Computed values

amorphous indium gallium zinc oxide with an atomic ratio of In:Ga:Zn = 5:1:6, O atom (neighbours In at 2.11 Å (which has 5 O), In at 2.17 Å (5 O), In at 2.20 Å (5 O); 2.7 Å from the defect) at interstitial H (charge -1; as H on metal; nearest metals Zn at 1.7 Å, In at 2.0 Å, In at 2.8 Å, In at 3.0 Å and Zn at 3.1 Å) by DFT-r2SCAN (remark: not checked against measurements; a learned potential made the glass; usually not the lowest form at this charge; without the cell's charged background, about 0.2 eV higher per unit of positive charge; with the core hole its sign may differ) → initial-state oxygen 1s core-electron binding energy minus its mean value in the film without defects -0.56 eV, change in the atom's initial-state O 1s binding energy on introducing the defect -0.50 eV
amorphous In-Ga-Zn oxide (In:Ga:Zn = 4:2:3), O atom (bonded to 2 In and 1 Ga; 2.64 Å from the defect) at interstitial H (charge +1; as a hydroxyl; nearest metals Zn at 2.4 Å, Zn at 2.5 Å, Ga at 2.6 Å, In at 2.7 Å and In at 2.8 Å) by DFT-r2SCAN (remark: not checked against measurements; a learned potential made the glass; without the cell's charged background, about 0.2 eV higher per unit of positive charge; with the core hole its sign may differ) → initial-state oxygen 1s core-electron binding energy minus its mean value in the film without defects -0.29 eV, change in the atom's initial-state O 1s binding energy on introducing the defect 0.06 eV
amorphous indium gallium zinc oxide with an atomic ratio of In:Ga:Zn = 2:1:1, O atom (bonded to 3 In and 1 Ga; 3.00 Å from the defect) at an O vacancy holding two H (charge 0; as two H on metals; the missing O was bonded to 1 In, 1 Ga and 2 Zn; nearest metals In at 1.9 Å, Ga at 2.0 Å, Zn at 2.1 Å, Zn at 2.2 Å and Zn at 3.6 Å) by DFT-r2SCAN (remark: not checked against measurements; a learned potential made the glass; with the core hole its sign may differ) → initial-state oxygen 1s core-electron binding energy minus its mean value in the film without defects 0.20 eV, change in the atom's initial-state O 1s binding energy on introducing the defect -0.03 eV
amorphous In-Zn mixed oxide with a molar In-to-Zn ratio of 2:1, O atom (bonded to 3 In and 1 Zn; 3.54 Å from the defect) at an O vacancy holding one H (charge -1; as H on metal; the missing O was bonded to 3 In and 1 Zn; nearest metals In at 1.8 Å, In at 2.0 Å, Zn at 2.1 Å, In at 3.2 Å and In at 3.4 Å) by DFT-r2SCAN (remark: not checked against measurements; a learned potential made the glass; it may ionize in a larger cell; metals trap two of the electrons, and in HSE06 such forms are almost never as stable as charge +1; includes a lasting rearrangement of the glass; without the cell's charged background, about 0.2 eV higher per unit of positive charge; with the core hole its sign may differ) → initial-state oxygen 1s core-electron binding energy minus its mean value in the film without defects -0.20 eV, change in the atom's initial-state O 1s binding energy on introducing the defect -0.20 eV
amorphous In-Zn mixed oxide with a molar In-to-Zn ratio of 1:3, O atom (bonded to 4 Zn; 3.83 Å from the defect) at interstitial H (charge -1; as a hydroxyl; nearest metals Zn at 2.2 Å, Zn at 2.3 Å, Zn at 2.4 Å, Zn at 2.6 Å and In at 2.8 Å) by DFT-r2SCAN (remark: not checked against measurements; a learned potential made the glass; it may ionize in a larger cell; metals trap two of the electrons, and in HSE06 such forms are almost never as stable as charge +1; without the cell's charged background, about 0.2 eV higher per unit of positive charge; with the core hole its sign may differ) → initial-state oxygen 1s core-electron binding energy minus its mean value in the film without defects -0.06 eV, change in the atom's initial-state O 1s binding energy on introducing the defect 0.02 eV
amorphous Ga-Zn mixed oxide with a molar Ga-to-Zn ratio of 1:5, O atom (bonded to 1 Ga and 2 Zn; 3.03 Å from the defect) at an O vacancy (charge 0; the missing O was bonded to 4 Zn; nearest metals Zn at 1.6 Å, Zn at 1.7 Å, Zn at 1.7 Å, Zn at 1.9 Å and Zn at 3.7 Å) by DFT-r2SCAN (remark: not checked against measurements; a learned potential made the glass; with the core hole its sign may differ) → initial-state oxygen 1s core-electron binding energy minus its mean value in the film without defects 0.02 eV, change in the atom's initial-state O 1s binding energy on introducing the defect 0.14 eV
amorphous-phase InGaZnO₄, O atom (bonded to 1 In and 2 Ga; to 2 In and 2 Ga without the defect; 1.95 Å from the defect) at an O vacancy (charge +2; the missing O was bonded to 1 In, 1 Ga and 1 Zn; nearest metals In at 2.1 Å, Ga at 2.3 Å, Zn at 2.4 Å, In at 3.0 Å and In at 3.4 Å) by DFT-r2SCAN (remark: not checked against measurements; a learned potential made the glass; without the cell's charged background, about 0.2 eV higher per unit of positive charge; with the core hole its sign may differ) → initial-state oxygen 1s core-electron binding energy minus its mean value in the film without defects 0.73 eV, change in the atom's initial-state O 1s binding energy on introducing the defect 0.58 eV
amorphous indium gallium zinc oxide with an atomic ratio of In:Ga:Zn = 1:3:6, O atom (bonded to 2 In, 1 Ga and 1 Zn; 3.32 Å from the defect) at an O vacancy holding one H (charge +1; as H on metal; the missing O was bonded to 1 In, 1 Ga and 1 Zn; nearest metals Ga at 2.0 Å, Zn at 2.3 Å, In at 2.7 Å, Zn at 3.3 Å and Zn at 3.5 Å) by DFT-r2SCAN (remark: not checked against measurements; a learned potential made the glass; includes a lasting rearrangement of the glass; without the cell's charged background, about 0.2 eV higher per unit of positive charge; with the core hole its sign may differ) → initial-state oxygen 1s core-electron binding energy minus its mean value in the film without defects 0.27 eV, change in the atom's initial-state O 1s binding energy on introducing the defect 0.22 eV
amorphous indium gallium zinc oxide with an atomic ratio of In:Ga:Zn = 1:1:2, O atom (of a hydroxyl; neighbours In at 2.08 Å (which has 5 O), In at 2.28 Å (4 O), Zn at 2.29 Å (5 O); H at 0.986 Å; 0.99 Å from the defect) at interstitial H (charge -1; as a hydroxyl; nearest metals Zn at 2.3 Å, In at 2.5 Å, In at 2.8 Å, Zn at 2.8 Å and Ga at 3.1 Å) by DFT-r2SCAN (remark: not checked against measurements; a learned potential made the glass; it may ionize in a larger cell; metals trap two of the electrons, and in HSE06 such forms are almost never as stable as charge +1; includes a lasting rearrangement of the glass; without the cell's charged background, about 0.2 eV higher per unit of positive charge; with the core hole its sign may differ) → initial-state oxygen 1s core-electron binding energy minus its mean value in the film without defects 0.90 eV, change in the atom's initial-state O 1s binding energy on introducing the defect 1.33 eV
amorphous Ga-Zn mixed oxide with a molar Ga-to-Zn ratio of 1:1, O atom (neighbours Ga at 1.89 Å (which has 4 O), Ga at 1.94 Å (5 O), Zn at 1.99 Å (3 O), Zn at 2.18 Å (4 O); 2.5 Å from the defect) at an O vacancy (charge 0; the missing O was bonded to 1 Ga and 3 Zn; nearest metals Zn at 1.5 Å, Ga at 1.7 Å, Zn at 1.8 Å, Zn at 2.5 Å and Ga at 3.3 Å) by DFT-r2SCAN (remark: not checked against measurements; a learned potential made the glass; with the core hole its sign may differ) → initial-state oxygen 1s core-electron binding energy minus its mean value in the film without defects 0.33 eV, change in the atom's initial-state O 1s binding energy on introducing the defect 0.43 eV
amorphous In-Ga-Zn oxide (In:Ga:Zn = 5:1:3), O atom (bonded to 3 In; 2.99 Å from the defect) at interstitial H (charge -1; as H on metal; nearest metals Zn at 1.7 Å, In at 1.8 Å, Zn at 2.6 Å, Zn at 3.1 Å and Ga at 3.2 Å) by DFT-r2SCAN (remark: not checked against measurements; a learned potential made the glass; usually not the lowest form at this charge; without the cell's charged background, about 0.2 eV higher per unit of positive charge; with the core hole its sign may differ) → initial-state oxygen 1s core-electron binding energy minus its mean value in the film without defects -0.36 eV, change in the atom's initial-state O 1s binding energy on introducing the defect 0.00 eV
amorphous In-Zn mixed oxide with a molar In-to-Zn ratio of 1:1, O atom (bonded to 3 In and 1 Zn; 3.91 Å from the defect) at an O vacancy (charge +2; the missing O was bonded to 1 In and 3 Zn; nearest metals Zn at 2.3 Å, Zn at 2.3 Å, Zn at 2.5 Å, In at 2.5 Å and Zn at 3.0 Å) by DFT-r2SCAN (remark: not checked against measurements; a learned potential made the glass; without the cell's charged background, about 0.2 eV higher per unit of positive charge; with the core hole its sign may differ) → initial-state oxygen 1s core-electron binding energy minus its mean value in the film without defects -0.43 eV, change in the atom's initial-state O 1s binding energy on introducing the defect 0.03 eV
amorphous In-Zn mixed oxide with a molar In-to-Zn ratio of 1:2, O atom (bonded to 2 In and 1 Zn; to 2 In and 2 Zn without the defect; 1.55 Å from the defect) at interstitial H (charge -1; as a hydroxyl; nearest metals Zn at 2.3 Å, Zn at 2.4 Å, Zn at 2.5 Å, In at 2.8 Å and Zn at 3.0 Å) by DFT-r2SCAN (remark: not checked against measurements; a learned potential made the glass; metals trap two of the electrons, and in HSE06 such forms are almost never as stable as charge +1; without the cell's charged background, about 0.2 eV higher per unit of positive charge; with the core hole its sign may differ) → initial-state oxygen 1s core-electron binding energy minus its mean value in the film without defects -0.36 eV, change in the atom's initial-state O 1s binding energy on introducing the defect -0.21 eV
amorphous In2O3, O atom (bonded to 4 In; 2.67 Å from the defect) at an O vacancy holding two H (charge +2; as one H on metal and a hydroxyl; the missing O was bonded to 4 In; nearest metals In at 2.0 Å, In at 2.1 Å, In at 2.7 Å, In at 2.8 Å and In at 3.8 Å) by DFT-r2SCAN (remark: not checked against measurements; a learned potential made the glass; without the cell's charged background, about 0.2 eV higher per unit of positive charge; with the core hole its sign may differ) → initial-state oxygen 1s core-electron binding energy minus its mean value in the film without defects 0.65 eV, change in the atom's initial-state O 1s binding energy on introducing the defect 0.14 eV
amorphous In-Ga mixed oxide with a molar In-to-Ga ratio of 1:1, O atom (of a hydroxyl; neighbours Ga at 1.92 Å (which has 5 O), In at 2.21 Å (4 O), In at 2.65 Å (7 O); H at 1.013 Å; 1.01 Å from the defect) at interstitial H (charge -1; as a hydroxyl; nearest metals Ga at 2.3 Å, In at 2.5 Å, In at 2.7 Å, In at 2.7 Å and In at 2.9 Å) by DFT-r2SCAN (remark: not checked against measurements; a learned potential made the glass; metals trap two of the electrons, and in HSE06 such forms are almost never as stable as charge +1; without the cell's charged background, about 0.2 eV higher per unit of positive charge; with the core hole its sign may differ) → initial-state oxygen 1s core-electron binding energy minus its mean value in the film without defects 0.07 eV, change in the atom's initial-state O 1s binding energy on introducing the defect -0.15 eV
amorphous indium gallium zinc oxide with an atomic ratio of In:Ga:Zn = 1:1:4, O atom (neighbours Zn at 1.92 Å (which has 4 O), Zn at 1.95 Å (4 O), In at 2.15 Å (6 O); 2.3 Å from the defect) at an O vacancy (charge +2; the missing O was bonded to 2 In, 1 Ga and 1 Zn; nearest metals In at 1.9 Å, Zn at 2.0 Å, Ga at 2.4 Å, In at 2.6 Å and Zn at 3.2 Å) by DFT-r2SCAN (remark: not checked against measurements; a learned potential made the glass; without the cell's charged background, about 0.2 eV higher per unit of positive charge; with the core hole its sign may differ) → initial-state oxygen 1s core-electron binding energy minus its mean value in the film without defects 0.19 eV, change in the atom's initial-state O 1s binding energy on introducing the defect 0.81 eV
amorphous In-Zn mixed oxide with a molar In-to-Zn ratio of 1:5, O atom (bonded to 1 In and 3 Zn; 3.06 Å from the defect) at interstitial H (charge -1; as a hydroxyl; nearest metals Zn at 2.4 Å, Zn at 2.4 Å, Zn at 2.6 Å, Zn at 2.8 Å and Zn at 2.9 Å) by DFT-r2SCAN (remark: not checked against measurements; a learned potential made the glass; it may ionize in a larger cell; metals trap two of the electrons, and in HSE06 such forms are almost never as stable as charge +1; includes a lasting rearrangement of the glass; without the cell's charged background, about 0.2 eV higher per unit of positive charge; with the core hole its sign may differ) → initial-state oxygen 1s core-electron binding energy minus its mean value in the film without defects -0.13 eV, change in the atom's initial-state O 1s binding energy on introducing the defect -0.28 eV
amorphous indium gallium zinc oxide with an atomic ratio of In:Ga:Zn = 10:1:1, O atom (bonded to 3 In; 2.87 Å from the defect) at an O vacancy (charge 0; the missing O was bonded to 4 In; nearest metals In at 2.0 Å, In at 2.0 Å, In at 2.5 Å, In at 3.0 Å and Zn at 3.4 Å) by DFT-r2SCAN (remark: not checked against measurements; a learned potential made the glass; it may ionize in a larger cell; with the core hole its sign may differ) → initial-state oxygen 1s core-electron binding energy minus its mean value in the film without defects -0.31 eV, change in the atom's initial-state O 1s binding energy on introducing the defect 0.17 eV
amorphous-phase Ga₂O₃, O atom (bonded to 3 Ga; 3.59 Å from the defect) at an O vacancy holding two H (charge 0; as two H on metals; the missing O was bonded to 3 Ga; nearest metals Ga at 1.8 Å, Ga at 1.8 Å, Ga at 2.5 Å, Ga at 3.1 Å and Ga at 3.5 Å) by DFT-r2SCAN (remark: not checked against measurements; a learned potential made the glass; with the core hole its sign may differ) → initial-state oxygen 1s core-electron binding energy minus its mean value in the film without defects -0.07 eV, change in the atom's initial-state O 1s binding energy on introducing the defect 0.10 eV
amorphous In-Ga-Zn oxide (In:Ga:Zn = 3:1:2), O atom (bonded to 1 In and 2 Ga; 3.95 Å from the defect) at interstitial H (charge -1; as a hydroxyl; nearest metals Zn at 2.5 Å, Ga at 2.6 Å, Zn at 2.6 Å, Zn at 2.6 Å and In at 2.7 Å) by DFT-r2SCAN (remark: not checked against measurements; a learned potential made the glass; it may ionize in a larger cell; metals trap two of the electrons, and in HSE06 such forms are almost never as stable as charge +1; includes a lasting rearrangement of the glass; without the cell's charged background, about 0.2 eV higher per unit of positive charge; with the core hole its sign may differ) → initial-state oxygen 1s core-electron binding energy minus its mean value in the film without defects 0.18 eV, change in the atom's initial-state O 1s binding energy on introducing the defect -0.19 eV
amorphous indium gallium zinc oxide with an atomic ratio of In:Ga:Zn = 4:1:1, O atom (bonded to 3 In; 3.10 Å from the defect) at an O vacancy (charge 0; the missing O was bonded to 3 In; nearest metals In at 1.5 Å, In at 1.9 Å, In at 2.9 Å, In at 3.5 Å and In at 3.7 Å) by DFT-r2SCAN (remark: not checked against measurements; a learned potential made the glass; the structure isn't a minimum in HSE06; with the core hole its sign may differ) → initial-state oxygen 1s core-electron binding energy minus its mean value in the film without defects 0.11 eV, change in the atom's initial-state O 1s binding energy on introducing the defect 0.05 eV
amorphous indium gallium zinc oxide with an atomic ratio of In:Ga:Zn = 2:3:1, O atom (bonded to 2 Ga and 1 Zn; 2.72 Å from the defect) at an O vacancy holding two H (charge 0; as two H on metals; the missing O was bonded to 1 In and 2 Ga; nearest metals Ga at 1.8 Å, In at 2.1 Å, Ga at 2.5 Å, Zn at 3.3 Å and Ga at 3.4 Å) by DFT-r2SCAN (remark: not checked against measurements; a learned potential made the glass; with the core hole its sign may differ) → initial-state oxygen 1s core-electron binding energy minus its mean value in the film without defects -0.32 eV, change in the atom's initial-state O 1s binding energy on introducing the defect 0.23 eV
amorphous In-Ga-Zn oxide (In:Ga:Zn = 1:3:2), O atom (bonded to 1 In, 1 Ga and 1 Zn; 2.78 Å from the defect) at an O vacancy holding two H (charge 0; as two H on metals; the missing O was bonded to 2 Ga and 1 Zn; nearest metals Ga at 1.9 Å, Ga at 2.0 Å, Zn at 2.2 Å, Ga at 3.1 Å and Ga at 3.2 Å) by DFT-r2SCAN (remark: not checked against measurements; a learned potential made the glass; with the core hole its sign may differ) → initial-state oxygen 1s core-electron binding energy minus its mean value in the film without defects -0.87 eV, change in the atom's initial-state O 1s binding energy on introducing the defect -0.06 eV
amorphous indium gallium zinc oxide with an atomic ratio of In:Ga:Zn = 3:2:1, O atom (bonded to 2 In and 1 Ga; to 3 In and 1 Ga without the defect; 3.12 Å from the defect) at an O vacancy (charge 0; the missing O was bonded to 3 In and 1 Ga; nearest metals In at 1.4 Å, Ga at 2.1 Å, In at 2.3 Å, In at 2.6 Å and Zn at 3.3 Å) by DFT-r2SCAN (remark: not checked against measurements; a learned potential made the glass; it may ionize in a larger cell; with the core hole its sign may differ) → initial-state oxygen 1s core-electron binding energy minus its mean value in the film without defects -0.06 eV, change in the atom's initial-state O 1s binding energy on introducing the defect -0.37 eV
amorphous indium gallium zinc oxide with an atomic ratio of In:Ga:Zn = 1:2:1, O atom (bonded to 4 In; 3.60 Å from the defect) at interstitial H (charge +1; as a hydroxyl; nearest metals Ga at 2.4 Å, Zn at 2.7 Å, In at 2.7 Å, Ga at 2.8 Å and In at 3.0 Å) by DFT-r2SCAN (remark: not checked against measurements; a learned potential made the glass; without the cell's charged background, about 0.2 eV higher per unit of positive charge; with the core hole its sign may differ) → initial-state oxygen 1s core-electron binding energy minus its mean value in the film without defects -0.04 eV, change in the atom's initial-state O 1s binding energy on introducing the defect 0.06 eV
amorphous indium gallium zinc oxide with an atomic ratio of In:Ga:Zn = 3:1:1, O atom (bonded to 1 In and 3 Zn; 2.96 Å from the defect) at an O vacancy holding one H (charge -1; as H on metal; the missing O was bonded to 2 In and 1 Zn; nearest metals In at 1.6 Å, In at 2.1 Å, In at 2.2 Å, Zn at 2.6 Å and Zn at 3.1 Å) by DFT-r2SCAN (remark: not checked against measurements; a learned potential made the glass; it may ionize in a larger cell; metals trap two of the electrons, and in HSE06 such forms are almost never as stable as charge +1; without the cell's charged background, about 0.2 eV higher per unit of positive charge; with the core hole its sign may differ) → initial-state oxygen 1s core-electron binding energy minus its mean value in the film without defects 0.28 eV, change in the atom's initial-state O 1s binding energy on introducing the defect 0.33 eV
amorphous In-Ga mixed oxide with a molar In-to-Ga ratio of 3:1, O atom (bonded to 2 In and 1 Ga; 3.93 Å from the defect) at interstitial H (charge -1; as H on metal; nearest metals In at 1.8 Å, In at 2.1 Å, In at 3.1 Å, In at 3.5 Å and In at 3.7 Å) by DFT-r2SCAN (remark: not checked against measurements; a learned potential made the glass; usually not the lowest form at this charge; without the cell's charged background, about 0.2 eV higher per unit of positive charge; with the core hole its sign may differ) → initial-state oxygen 1s core-electron binding energy minus its mean value in the film without defects -0.14 eV, change in the atom's initial-state O 1s binding energy on introducing the defect -0.09 eV